{"compound": "bare W(110)", "system": "reaction [C5H7O2]* + MoCp2H2 → H* + [C5H7O2]MoH(C5H5)2* (MoCp2H2 = bis(cyclopentadienyl)dihydridomolybdenum) at a full inhibitor layer of acetylacetone (enol) (bound by Hacac → C5H7O2* + ½ H2; 2.7 per nm²), 1.48 nm² cell, gas at 10 Pa", "method": "transition-state theory on rev-vdW-DF2//r2SCAN+rVV10", "remark": "not checked against measurements; from a constrained structure, not a true saddle; the final products' energy is unknown; with estimated vibrations", "base-10 logarithm of the per-site net rate in s⁻¹ at 150 °C, assuming no competing reactions": -61.9, "base-10 logarithm of the per-site net rate in s⁻¹ at 250 °C, assuming no competing reactions": -50.3, "base-10 logarithm of the per-site net rate in s⁻¹ at 350 °C, assuming no competing reactions": -42.4}
{"compound": "SOCl2 adsorbed on bare monoclinic ZrO2(-111)", "system": "coverage 0.75 per nm², intact", "method": "ωB97M-V//r2SCAN+rVV10", "remark": "not checked against measurements; at best metastable, as a reacted form is lower in r2SCAN+rVV10", "Ead (negative values indicate attraction to the surface) [eV]": -1.14}
{"compound": "amorphous Si3N4 with 4.3 NH2 and 4.3 NH per nm²", "system": "reaction [C6H5S]* + HfCp(NMe2)3 → NMe2* + [C6H5S]Hf(C5H5)(NMe2)2 (HfCp(NMe2)3 = (cyclopentadienyl)tris(dimethylamido)hafnium) at a full inhibitor layer of benzenethiol (bound by PhSH + NH2* → C6H5S* + NH3; 3.4 per nm²), 1.16 nm² cell", "method": "optB88-vdW//r2SCAN+rVV10", "remark": "not checked against measurements; from a constrained structure, not a true saddle; its edge-sharing tetrahedra may be unusually reactive; one patch of a glass that a learned potential made; the slab has a lower form", "transition-state energy relative to the separated reactants [eV]": 4.74, "reaction barrier from the adsorbed state [eV]": 5.73}
{"compound": "the gas-phase reaction Mo(N(CH3)2)4 + SiH3OH → Mo(N(CH3)2)3(OSiH3) + HN(CH3)2", "system": "second reactant: a molecular model of a lone silanol, in its smallest model; surface modeled: silica", "method": "ωB97M-V//ωB97X-D3(BJ)", "remark": "not checked against measurements", "enthalpy change of the reaction at 298 K [kJ/mol]": -29.6, "ΔGr at 1 bar and 100 °C [kJ/mol]": -37.1, "ΔGr at 1 bar and 200 °C [kJ/mol]": -38.9, "ΔGr at 1 bar and 300 °C [kJ/mol]": -40.6, "ΔGr at 1 bar and 400 °C [kJ/mol]": -42.2}
{"compound": "free-standing (001) slab of polar orthorhombic (Pca21) HfO2 with 2 cation layers", "system": "polarization along c, 1 OH⁻ adsorbed on the positive surface and 1 H⁺ on the negative surface per 26 Å² cell", "method": "PBEsol on r2SCAN+rVV10 geometries", "remark": "not checked against measurements", "γ_surf (mean of both faces, relative to the crystal and free H2O at 0 K) [J m⁻²]": 1.15, "energy measured from the monoclinic (P21/c) bulk and a reservoir of free H2O at 0 K [meV per cation]": 1000.1, "parent-crystal ΔE vs. bulk monoclinic (P21/c) [meV per cation]": 60.0}
{"compound": "Si2CN4", "space_group": "Aea2, No. 41", "system": "Cl interstitial defect (Cl_i)", "method": "r2SCAN with HSE06 band edges", "remark": "a lower state may be missing", "ZPL position for electron capture by a center of charge 0 [eV]": 3.89, "E_rel (e⁻ capture at q = 0) [eV]": 1.24, "average phonon energy for electron capture in charge state 0 [meV]": 71, "classical barrier for nonradiative electron capture in the 0 charge state [eV]": 1.43, "emission linewidth at room temperature for electron capture by the 0 charge state [eV]": 0.74}
{"compound": "5-layer stack of WS2 in AbA CaC AcA BaB AbA stacking", "system": "stacking written from the bottom layer up, anion sites capitalized", "method": "rev-vdW-DF2 with spin-orbit coupling", "remark": "not checked against measurements", "valence-band maximum (VBM) at Γ vs. vacuum above the slab [eV]": -5.307, "wavefunction weight on layer 1 from the bottom at the valence band edge Ev [%]": 11, "wavefunction weight on layer 2 from the bottom at the valence band edge Ev [%]": 36, "wavefunction weight on layer 3 from the bottom at the valence band edge Ev [%]": 36, "wavefunction weight on layer 4 from the bottom at the valence band edge Ev [%]": 15, "wavefunction weight on layer 5 from the bottom at the valence band edge Ev [%]": 2}
{"compound": "clean Co(0001)", "system": "Cl atom (in Cl3Mo; bonded to Mo) of the adsorbed product of the step MoCl4* → MoCl3* + Cl* (earlier: MoCl5 dissociates at its bond to Cl), surface concentration Γ = 1.19 nm⁻²", "method": "r2SCAN on r2SCAN+rVV10 geometries", "remark": "the product may have lower forms", "Bader charge on Cl in the ground state [e]": -0.53, "Cl Bader charge (core-hole state, incl. hole charge) [e]": -0.02, "increase in the adsorbate's Bader electron population with the core hole (an overestimate of the charge transfer)": 0.78}
{"compound": "an isolated pair of neutral Ir and Hg atoms", "system": "lowest electronic state found", "method": "scalar-relativistic r2SCAN", "splitting between the two lowest-energy electron configurations found (R = 2.4 Å) [eV]": 0.13, "splitting between the two lowest-energy electron configurations found (R = 2.6 Å) [eV]": 0.09}
{"compound": "Pt on S's site in free-standing monolayer 1T-PtS2", "method": "hybrid DFT (HSE06)", "remark": "such sites, shapes and spins missed their lab check", "N_↑ − N_↓ (q = +1) [Bohr magnetons]": 1, "N_↑ − N_↓ (q = 0) [Bohr magnetons]": 0.0, "N_↑ − N_↓ (q = -1) [Bohr magnetons]": 1}
{"compound": "dried amorphous SiO2 surface with strained, exposed Si and a free OH density of 1.4 nm⁻²", "system": "C atom (in C9H17N2Zr; bonded to H, 2 C and Zr; one of 5 alike) of reacted ZrCp(NMe2)3 (split into C9H17N2Zr (on O) and C2H6N (on Si)), surface concentration Γ = 0.69 nm⁻²", "method": "r2SCAN on r2SCAN+rVV10 geometries", "remark": "one small patch, and a learned potential made the glass; the surface is metastable, as it has a lower form; other products may be lower", "Bader charge on C in the ground state [e]": -0.23, "C Bader charge (core-hole state, incl. hole charge) [e]": -1.27, "increase in the adsorbate's Bader electron population with the core hole (an overestimate of the charge transfer)": 0.10, "spread of initial-state C 1s binding-energy shifts over like sites (maximum minus minimum) [eV]": 0.20}
{"compound": "the gas-phase dissociative ionization e⁻ + SnMe3(CH2tBu) → SnMe2(CH2tBu)⁺ + CH3 + 2 e⁻", "method": "B2GP-PLYP-D3(BJ)//ωB97X-D3(BJ)", "remark": "not checked against measurements", "thermodynamic threshold energy at 0 K [eV]": 8.92}